Mg6Cd6Sn12BiP23 (P1), (1-20) surface
functional: DFT (r2SCAN)
surface energy σ: 0.71 J/m^2

Ni₂P (Fm3̄m)
functional: DFT (r2SCAN)
modulus of rigidity (G): 62 GPa
Young modulus: 169 GPa